Q: What does r2SCAN on r2SCAN+rVV10 geometries give for the adsorbed product of the step O-H* + SiMe3(NMe2) → O-SiMe3* + HNMe2 on hexagonal La2O3(0001) hydroxylated to 10.0 OH groups/nm² (coverage 0.83 per nm²) (remark: one of several forms of this termination; the surface is metastable, as it has a lower form; the product may have lower forms)?
A: The adsorbate-induced VL shift vs. the surface before adsorption is 0.23 eV.

Q: What does r²SCAN give for TiN in Fm-3m, cubic (under a constant hydrostatic pressure of 8 GPa, in tension along [100], other stresses relaxed, stress and strain counted from the hydrostatic state)?
A: The relative change in volume ΔV/V0 under 1% tensile strain is 0.7 %, the relative change in volume ΔV/V0 under 2.5% tensile strain is 1.7 %, the relative change in volume ΔV/V0 under 5% tensile strain is 3.3 % and the relative change in volume ΔV/V0 under 7.5% tensile strain is 5.1 %.

Q: What does r2SCAN+rVV10 give for anatase TiO2 with 2 In for Ti and 2 F for O in 8 formula units (lowest arrangement found, stress-free, space group P-421m, the ideal anatase cell's axes a ≤ b) (remark: this method missed its lab check)?
A: The soft-mode frequency along the a axis is 156 cm-1, the soft-mode frequency along the b axis is 156 cm-1, the soft-mode frequency ωs in the c direction is 174 cm-1, the relative weight of the soft mode in the phonon part of the permittivity (E ∥ a) is 0.14, the soft-mode fraction of the ionic dielectric constant along b is 0.14 and the Δε_soft/ε_ion along c is 0.32.

Q: What does r2SCAN+rVV10 give for a surface O atom (bonded to H and Si, and to Hf of the adsorbate; level with the adsorbate-free surface's top heavy atom) beside the adsorbed product of the step O-Hf(NEtMe)3* + iPrOH → O-Hf(NEtMe)2(OiPr)* + HNEtMe (earlier: Hf(NEtMe)4 binds at O-H and loses NEtMe as HNEtMe) on α-cristobalite SiO2(101) with 4.9 single silanols per nm² (coverage 0.61 per nm²) (remark: the product may have lower forms)?
A: The length of the O–H bond is 0.97 angstrom, the length of the O–Si bond is 1.65 angstrom and the surface–adsorbate O–Hf bond length is 2.54 angstrom.

Q: What does LDA on r2SCAN geometries give for the coherent twin boundary with (10-11) as the twin plane in Ru in P63/mmc, hexagonal (remark: not checked against measurements)?
A: The planar fault energy is 640 mJ/m².

Q: What does DLPNO-CCSD(T)/CBS//B3LYP-D4 plus ωB97M-V/SMD solvation give for H3O⁺-assisted Si–O bond cleavage by HF in the low-k organosilicate cluster model Si(OSiH3)2(CH3)-OSiH3 in aqueous solution (3 further explicit waters, etchant at 1 mol/L, its parts already together, direct path with no adduct) (remark: this method missed its lab check)?
A: The ΔG(separated reactants → reactant complex) at 25 °C is 34.7 kJ mol⁻¹, the free energy of activation for Si–F bond formation with Si–O bond cleavage and 3 hydrogen transfers at 25 °C, measured from the isolated reactants is 91.7 kJ mol⁻¹ and the relative free energy of the product complex (PC) at 25 °C, with the sum of the isolated reactants set to zero is 21.6 kJ mol⁻¹.

Task: estimate the r2SCAN on HSE06 geometries result for interstitial W in monoclinic HfO2 in P21/c (charge -3, spin 1/2, about C1 symmetry, nucleus: O with 4 Hf at 2.18 to 2.29 Å and 1 W at 2.23 Å, 2.23 Å from the atom with the most spin) (remark: this charge is never the stable one; in a test radical the isotropic part was over 25% off the all-electron value).
Answer: ¹⁷O isotropic hyperfine coupling constant -46.6 MHz and A_dip(¹⁷O) (A∥ = A_iso + 2A_dip) -4.22 MHz

Task: estimate the optB88-vdW//r2SCAN+rVV10 result for pyridine adsorbed on pristine W(110) (1.13 nm² cell) (remark: not checked against measurements).
Answer: molecular adsorption energy (negative if bound) -2.62 eV

Q: What does r2SCAN+rVV10//rev-vdW-DF2 give for cyclo[C(CH)CHCHCHCH]_ads → cyclo[C(C)CHCHCHCH]_ads + H_ads at the rhodium (211) surface (remark: the same calculation in rev-vdW-DF2 missed its lab check; the slab's lower magnetic state isn't used)?
A: The forward activation barrier from the adsorbed reactant is 0.21 eV.

Task: estimate the r2SCAN + spin-orbit coupling + a Boltzmann size-effect model result for phi-AgIn2 in I4/mcm, tetragonal (averaged over orientations, single crystal with fully diffuse surfaces) (remark: not checked against measurements; its bulk resistivity comes from a calculation that missed its lab check).
Answer: electrical resistivity as a 5 nm thin film at 295 K 23.1 μΩ-cm, electrical resistivity as a 10 nm thin film at 295 K 18.3 μΩ-cm, electrical resistivity as a 20 nm thin film at 295 K 15.9 μΩ-cm and electrical resistivity as a 50 nm thin film at 295 K 14.4 μΩ-cm

Task: estimate the HSE06 on r2SCAN+rVV10 geometries result for magnesium- and zirconium-codoped wurtzite AlN, with 25% and 25% of cation sites occupied, respectively (stress-free, one quasi-random Al24Mg12Zr12N48 cell, uniform polarization reversal through the layered hexagonal structure) (remark: not checked against measurements).
Answer: transition-state energy for polarization switching, relative to the initial polar state 43.5 meV per formula unit

Q: What does RPBE on rescaled r2SCAN geometries give for an isolated 1.17 nm thick (100) slab of NbP in I41md, tetragonal (7 atomic layers) (remark: functionals differ widely on its moments)?
A: The g(EF), electronic density of states per atom at the Fermi level is 0.481 states/(eV atom).

Q: What does r²SCAN give for an O atom (bonded to 1 In and 3 Zn at 1.89 to 2.17 Å) (the higher in coupling of 2 such) in a-InGaZnO4 model prepared by cooling at 270 K/ps (defect-free, quenched sample 8) (remark: such values missed their lab check; a learned potential made the glass)?
A: The ¹⁷O quadrupolar coupling constant C_Q is 3.57 MHz and the η (EFG) is 0.44.

Q: What does HSE06 on r2SCAN+rVV10 geometries give for ZB Al0.75Sc0.25N:Mg,O (4.17% of cations replaced by Mg, 4.17% of anions by O) (stress-free, one quasi-random Al34Sc12Mg2N46O2 cell) (remark: this method missed its lab check)?
A: The calculated bandgap energy (counting any defect levels) is 3.91 eV.

Task: estimate the RPBE at r2SCAN's lattice result for a missing Zr atom next to the H interstitial in HfZrO4 in Pc, monoclinic (polar orthorhombic phase, Hf and Zr in alternate (001) planes, charge -1, C1 symmetry, local vibrational mode: the 2nd highest of 3, a bend or wag of H across its bond to O).
Answer: harmonic wavenumber 1022 cm-1

Task: estimate the r2SCAN+rVV10 on rescaled r2SCAN geometries result for F bound to the Si vacancy in TiSi2 in Cmcm, orthorhombic (the lowest of the inequivalent Si sites, F next to 3 Ti and 3 Si, including the vacancy's formation, F taken from HF with release of H2, removed Si referred to the pure element) (remark: not checked against measurements).
Answer: solution energy without ZPE correction 1.49 eV and ΔE_sol (with r2SCAN ZPE correction) 1.43 eV

Task: estimate the r2SCAN+rVV10 result for a neutral Ga atom on In's site in clean InP(001) with the (2×4) mixed-dimer reconstruction (2.77 nm² cell) (remark: this method missed its lab check).
Answer: ΔE_seg(L6→L1, the top layer), negative for favourable segregation 0.33 eV, segregation energy from the sixth atomic layer to the second atomic layer (a fourfold site next to one cation) (negative if favourable) 0.17 eV, segregation energy from the sixth atomic layer to the second atomic layer (a fourfold site next to two cations) (negative if favourable) 0.23 eV, segregation energy from the sixth atomic layer to the second atomic layer (a threefold site next to one cation) (negative if favourable) 0.20 eV and layer-6-to-layer-4 segregation energy, negative values favour segregation -0.07 eV

Task: estimate the transition-state theory on rev-vdW-DF2//r2SCAN+rVV10 result for tetrakis(dimethylamido)hafnium adsorbed on a full inhibitor layer of ethanol (bound by EtOH + OH* → C2H5O* + H2O; 4.1 per nm²), less one molecule per cell, on amorphous TiO2 with 4.1 OH/nm² (1.46 nm² cell) (remark: not checked against measurements; one patch of a glass that a learned potential made; with estimated vibrations).
Answer: kB T² d ln k_des/dT for molecular desorption at 250 °C 1.27 eV, log10 of the molecular desorption rate constant in s⁻¹ at 150 °C 7.8, log10 of the molecular desorption rate constant in s⁻¹ at 250 °C 10.7 and log10 of the molecular desorption rate constant in s⁻¹ at 350 °C 12.7

Task: estimate the r2SCAN+rVV10 result for zinc- and niobium-codoped wurtzite GaN, with 4.17% and 2.08% of cation sites occupied, respectively (stress-free, one quasi-random Ga45Zn2NbN48 cell, lowest unconstrained path found for polarization reversal in 48 formula units).
Answer: volume per cation site at the transition state 23.36 Å^3, c/a ratio in the transition-state geometry 1.647 and calculated bandgap energy (at the transition state) 2.05 eV

Task: estimate the ωB97M-V//PBE0-D3(BJ) result for the gas-phase reaction Ge(OiPr)2 → Ge(OiPr) + OiPr (remark: not checked against measurements).
Answer: BDE at 298 K 389.8 kJ mol⁻¹, G(products) − G(reactants) at 298 K and 1 bar 335 kJ mol⁻¹, G(products) − G(reactants) at 500 K and 1 bar 295 kJ mol⁻¹ and G(products) − G(reactants) at 700 K and 1 bar 255 kJ mol⁻¹

Task: estimate the transition-state theory on HSE06-D3(BJ)//r2SCAN+rVV10 result for the reaction Cl* + H* → HCl(g) (recombinative desorption) at the two atoms of one dimer (Ge-Cl and Ge-H) on strained Ge0.875Sn0.125(001)-(2×1):H, lattice-matched in plane to Ge (−1.9%), with the reaction site excluded from the H coverage (2.56 nm² cell) (remark: r2SCAN+rVV10 missed its lab check on barriers; one random arrangement of the alloy; the products lie above the transition state).
Answer: lg(k/s⁻¹) at 300 °C -1.8, lg(k/s⁻¹) at 400 °C 0.4 and lg(k/s⁻¹) at 500 °C 2.1

Task: estimate the RPBE//rev-vdW-DF2 result for an adlayer of atomic P on Co/Si-terminated CoSi2(110) (1.21 nm² cell) (remark: not checked against measurements).
Answer: average formation energy per adsorbate with respect to PH3 and H2 gases, 0.8 adsorbates/nm² -0.84 eV, average formation energy per adsorbate with respect to PH3 and H2 gases, 2.5 adsorbates/nm² -0.74 eV, average formation energy per adsorbate with respect to PH3 and H2 gases, 4.9 adsorbates/nm² -0.57 eV, average formation energy per adsorbate with respect to PH3 and H2 gases, 9.9 adsorbates/nm² -0.45 eV, average formation energy per adsorbate with respect to PH3 and H2 gases, 12.4 adsorbates/nm² -0.33 eV and average formation energy per adsorbate with respect to PH3 and H2 gases, 14.8 adsorbates/nm² -0.17 eV

Task: estimate the LAK on r2SCAN geometries result for an O atom (bonded to 2 Ga and 1 Zn; 3.09 Å from the defect) at an O vacancy (charge 0; the missing O was bonded to 2 Ga and 1 Zn; nearest metals Zn at 1.6 Å, Ga at 1.6 Å, Ga at 2.7 Å, Zn at 3.7 Å and Ga at 3.7 Å) in amorphous Ga-Zn oxide (Ga:Zn = 1:1) (remark: such values missed their lab check; a learned potential made the glass).
Answer: ¹⁷O quadrupolar coupling constant C_Q 3.97 MHz

Task: estimate the ωB97M-V//r2SCAN+rVV10 result for TiCl4 adsorbed on zinc-blende ZnS(110), with one H2S for each top Zn, a third of them split into SH and H (coverage 0.82 per nm², intact) (remark: not checked against measurements).
Answer: E_slab+ads − E_slab − E_ads,free -0.73 eV

Task: estimate the LDA result for wurtzite AlN with Gd on 16.7% of the cation sites ((0001) film at +1% biaxial strain, one quasi-random Al40Gd8N48 cell, single domain) (remark: the same calculation in r2SCAN+rVV10 missed its lab check).
Answer: piezoelectric modulus d33,f of a laterally clamped film along the surface normal 7.30 pm/V

Task: estimate the r2SCAN+rVV10 result for HfCl4 adsorbed on freestanding monolayer h-BN (coverage 0.74 per nm², intact).
Answer: shortest non-bonded adsorbate Cl to surface B distance 3.42 angstrom and largest Δd(Hf-Cl) on adsorption 0.003 angstrom

Q: What does ωB97M-V//ωB97X-D3(BJ) give for the unimolecular decomposition of RuOBr4(g) to RuBr4(g) and O(g) (remark: not checked against measurements; unsure, as CCSD(T) disagrees)?
A: The 0 K bond dissociation energy is 3.01 eV.

Q: What does PBEsol give for an isolated Ru adatom on Cu(100) whose top layer contains Ti at a fraction of 1/4 (remark: the same calculation in r2SCAN+rVV10 missed its lab check on metal adatoms; the adatom is metastable, as it's lower once it enters or rearranges the surface; the added element's arrangement is assumed)?
A: The energy of adsorption from the free atom (negative for stable adsorption) is -6.799 eV.

Q: What does dielectric-dependent range-separated hybrid r2SCAN give for Sn substituting for Bi in free-standing monolayer BiOCl (remark: one charge is never the lowest in HSE06 (negative U); such values missed their lab check)?
A: The (+/0) defect level above the top of the valence band is 3.03 eV, the (+/0) defect level below the bottom of the conduction band is 1.90 eV, the ε(+1/0) vs. vacuum is -5.78 eV, the (0/-) defect level above the top of the valence band is 2.56 eV, the (0/-) defect level below the bottom of the conduction band is 2.37 eV and the ε(0/-1) vs. vacuum is -6.25 eV.

Q: What does harmonic transition-state theory on r2SCAN+rVV10//rev-vdW-DF2 give for dissociation of adsorbed HCO into CO* and H* on Si-terminated t-WSi2(112) (tetragonal) (remark: the same calculation in rev-vdW-DF2 missed its lab check on barriers)?
A: The log₁₀ of the forward rate constant kf (s⁻¹) at 200 °C is 2.2, the log₁₀ of the forward rate constant kf (s⁻¹) at 300 °C is 4.4, the log₁₀ of the forward rate constant kf (s⁻¹) at 400 °C is 6.0 and the log10 of the reverse reaction rate per site in s⁻¹ at unit coverages and 300 °C is 4.2.

Task: estimate the HSE06 result for an O vacancy (charge +1; the missing O was bonded to 2 Ga and 1 Zn; nearest metals Ga at 1.5 Å, Zn at 2.3 Å, Ga at 2.4 Å, Ga at 3.0 Å and Ga at 3.1 Å) in amorphous Ga-Zn oxide (Ga:Zn = 2:1) (remark: not checked against measurements; a learned potential made the glass).
Answer: energy relative to the average of the two neighboring charge states (positive if this form is never stable) 0.98 eV

Task: estimate the ωB97X-D3(BJ) result for gaseous Pd(PF3)2 (name: bis(trifluorophosphine)palladium).
Answer: central atom–ligand distance d(Pd–P) 2.213 angstrom and P–Pd–P interatomic angle 142 degrees